Computed values

RbCa2CeCl8 (P2/m) / r²SCAN+U / closest Ca–Cl contact distance: 2.71 Å / closest Ce–Cl contact distance: 2.75 Å / closest Rb–Cl contact distance: 3.11 Å
EuGaF6 (Fm-3m) / r²SCAN / closest Ga–F contact distance: 1.89 Å / closest Eu–F contact distance: 2.23 Å
Nb6Mo3Ru (P21/m) / r²SCAN / closest Nb–Ru contact distance: 2.74 Å / closest Nb–Mo contact distance: 2.75 Å / dNN(Nb–Nb): 2.79 Å
C12H22Cl2MgN10O6 (P-1) / r²SCAN+rVV10 / closest Mg–O contact distance: 2.06 Å / closest H–Cl contact distance: 2.07 Å